Calculated properties

We ran r2SCAN on HSE06 geometries on a complex of a Hf-for-Al substitution and a Hf-for-Al substitution in wurtzite AlN (space group P6_3mc) (charge -1, spin 1/2, about Cs symmetry, nucleus: Al with 4 N at 1.86 to 1.90 Å, 3.3 Å from the atom with the most spin, mean of 2 alike) (remark: the isotropic part lacks core polarization) and found that its ²⁷Al Fermi contact coupling A_iso is 18.2 MHz and its axial part b of the aluminum-27 hyperfine interaction (A∥ = A_iso + 2b) is 1.36 MHz.
When one impact of a neutral 25 eV Ar atom on non-crystalline SiO2 with Si-CH3 groups at 4.1 per nm² (perpendicular incidence, impact site 0.1 Å from the centre of the largest hollow among the top atoms, path missing O (1.7 Å below the top) by 1.83 Å and O (2.5 Å below the top) by 1.53 Å, slab temperature 0 K, at the time of peak projectile force) is calculated with PBEsol on r2SCAN geometries (remark: not checked against measurements; one trajectory, not a mean; a learned potential made the glass), the potential energy U, with U = 0 for the slab at rest and the projectile infinitely far away is 11.24 eV.
We ran harmonic transition-state theory on RPBE//rev-vdW-DF2 on Al(C2H5)3(ads) → Al(C2H5)2(ads) + C2H5(ads) on RuAl(100) (Al termination, Cl precoverage 5.6 nm⁻²) (surface cell area 1.07 nm²) (remark: the search may have missed a lower arrangement of the layer; may be too fast, as any rise to the separated fragments isn't counted) and found that its log10 of the forward rate constant in s⁻¹ at 200 °C is 11.2, its log10 of the forward rate constant in s⁻¹ at 300 °C is 11.5 and its log10 of the forward rate constant in s⁻¹ at 400 °C is 11.8.
We ran DFT-HSE06 on an Au-for-Al substitution in GaAl7N8 (space group Cm) (ordered alloy, Wyckoff position 2a, coordinated by 4 N at an average distance of 1.90 Å) and found that its Au–N nearest-neighbour bond length for charge +1 is 2.11 Å, its distance of the Au atom from the lattice site, charge +1 is 0.02 Å, its Au–N nearest-neighbour bond length for charge 0 is 2.12 Å, its distance of the Au atom from the lattice site, charge 0 is 0.08 Å, its Au–N nearest-neighbour bond length for charge -1 is 2.15 Å and its distance of the Au atom from the lattice site, charge -1 is 0.03 Å.
When a complex of a N-for-O substitution and a Sc-for-Hf substitution in HfZrO4 (space group Pc) (polar orthorhombic phase, Hf and Zr in alternate (001) planes, charge 0, at a 3-fold site of O, C1 symmetry, local vibrational mode: the only one, mainly a stretch of O-N) is calculated with DFT-r2SCAN (remark: may lie within the host's longitudinal optical band), the mode kinetic energy fraction on the defect N is 0.51 and the normalized kinetic energy distribution (KED) weight in the mode for a neighboring O atom 1.52 Å away from the defect's N is 0.33.
When the gas-phase dissociation SnMe3(O2CH) → SnMe3 + O2CH is calculated with CCSD(T)//ωB97X-D3(BJ) (remark: not checked against measurements), the dissociation energy at 0 K is 4.45 eV.
We ran LAK ΔSCF on r2SCAN geometries on a Ga atom (neighbours O at 1.80, 1.83, 1.84 and 1.99 Å; nearest metal In at 2.89 Å; 2.34 Å from the defect) at an O vacancy (charge +2; the missing O was bonded to 2 In and 1 Ga; nearest metals Ga at 2.3 Å, In at 2.5 Å, In at 2.6 Å, Zn at 2.9 Å and In at 3.1 Å) in amorphous In-Ga-Zn oxide (In:Ga:Zn = 3:2:1) (remark: not checked against measurements; a learned potential made the glass; without the cell's charged background, about 0.2 eV higher per unit of positive charge) and found that its Ga 2p chemical shift in binding energy, referenced to the average of all Ga sites in the defect-free film is 0.07 eV.
We ran ωB97M-V without VV10//ωB97X-D3(BJ) on gaseous BMe3(NHMe2) (name: (dimethylamine)trimethylboron) and found that its electric dipole moment is 4.60 D.
When Cu(100) + 7.9 S/nm² (adsorbed on the bare surface) (1.01 nm² surface cell) is calculated with r2SCAN+rVV10 (remark: this method missed its lab check on level shifts), the E_vac − E_F is 5.83 eV and the modification-induced work function change, ΔΦ is 1.24 eV.
We ran r2SCAN on r2SCAN+rVV10 geometries on a surface O atom (bonded to Hf, and to W of the adsorbate; 1.2 Å above the adsorbate-free surface's top heavy atom) beside reacted WCl6 (split into Cl5W (on Hf and O) and Cl (on Hf)) on bare m-HfO2(-111) surface (θ = 0.76 nm⁻²) (remark: other products may be lower) and found that its ground-state Bader charge of O is -0.93 e.
When the reaction Ni(CH2CHCH2)Cp(g) + SiCl4(g) + 3 H2(g) → NiSi(s) + CpH(g) + CH3CHCH2(g) + 4 HCl(g) is calculated with CCSD(T) with measured sublimation enthalpies and rev-vdW-DF2's formation energy of the solid, the enthalpy of reaction at 298 K is 1.35 eV.
When Sc on Sn's site in rutile SnO2 (space group P42/mnm) (charge +1, spin 1, about C2v symmetry) is calculated with r2SCAN on HSE06 geometries, the combined contribution of all oxygen atoms to the net spin magnetisation is 2.06 electrons, the combined contribution of all scandium atoms to the net spin magnetisation is -0.02 electrons and the combined contribution of all tin atoms to the net spin magnetisation is -0.04 electrons.